GaAs (110) surface, bare before adsorption, with 17.7 × 10¹⁴ H atoms/cm² adsorbed, 1.35 nm² cell; HSE06//r²SCAN+rVV10 (remark: a rebuilt layer, which a real surface needn't reach; r2SCAN+rVV10 missed its lab check on level shifts); highest occupied level of the slab's upper half (relative to vacuum) -5.06 eV; lowest unoccupied level of the slab's upper half (relative to vacuum) -2.29 eV
GaN (10-10) surface, bare before adsorption, with 2.0 × 10¹⁴ Cl atoms/cm² adsorbed, 0.99 nm² cell; HSE06//r²SCAN+rVV10; highest occupied level of the slab's upper half (relative to vacuum) -7.36 eV; lowest unoccupied level of the slab's upper half (relative to vacuum) -5.32 eV
initially bare MgO(100) with 11.4 O per 100 Å² replaced by S, 1.41 nm² cell; HSE06//r²SCAN+rVV10 (remark: a rebuilt layer, which a real surface needn't reach; the slab may be too thin); highest occupied level of the slab's upper half (relative to vacuum) -7.44 eV; lowest unoccupied level of the slab's upper half (relative to vacuum) -2.99 eV
F- and NH-bearing amorphous Si3N4, restructured, with 0.9 HF/nm² adsorbed, 1.16 nm² cell; r²SCAN+rVV10 (remark: a rebuilt layer, which a real surface needn't reach; one patch of a glass that a learned potential made); highest occupied level of the slab's upper half (relative to vacuum) -6.49 eV; lowest unoccupied level of the slab's upper half (relative to vacuum) -2.07 eV
hydroxylated, reconstructed SrO-terminated (001) surface of tetragonal SrTiO3, with OH bridging two Sr and lattice OH, after adsorbing 3.3 HCl per nm², 1.21 nm² cell; r²SCAN+rVV10 (remark: a rebuilt layer, which a real surface needn't reach); highest occupied level of the slab's upper half (relative to vacuum) -6.34 eV; lowest unoccupied level of the slab's upper half (relative to vacuum) -3.76 eV
diamond(100) slab with Cl surface coverage of 19.8 atoms per square nanometre, built from the bare (2×1) surface with symmetric dimers, 1.01 nm² cell; HSE06//r²SCAN+rVV10 (remark: a rebuilt layer, which a real surface needn't reach; r2SCAN+rVV10 missed its lab check on level shifts; r2SCAN+rVV10's magnetism here may be an artefact); highest occupied level of the slab's upper half (relative to vacuum) -5.48 eV; lowest unoccupied level of the slab's upper half (relative to vacuum) -4.29 eV
initially bare Si(111), with adatoms and rest atoms (2×2), after adsorbing 2.6 Br per nm², 1.53 nm² cell; r²SCAN+rVV10 (remark: this method missed its lab check on level shifts); highest occupied level of the slab's upper half (relative to vacuum) -5.04 eV; lowest unoccupied level of the slab's upper half (relative to vacuum) -4.54 eV
initially bare InP(110), after adsorbing 4.1 O per nm², 1.47 nm² cell; r²SCAN+rVV10 (remark: a rebuilt layer, which a real surface needn't reach; this method missed its lab check on level shifts); highest occupied level of the slab's upper half (relative to vacuum) -5.40 eV; lowest unoccupied level of the slab's upper half (relative to vacuum) -3.92 eV
Ge(111):H (one H per top Ge atom) after 0.8 nm⁻² of the H is displaced by Br, 1.25 nm² cell; r²SCAN+rVV10 (remark: this method missed its lab check on level shifts); highest occupied level of the slab's upper half (relative to vacuum) -4.83 eV; lowest unoccupied level of the slab's upper half (relative to vacuum) -4.03 eV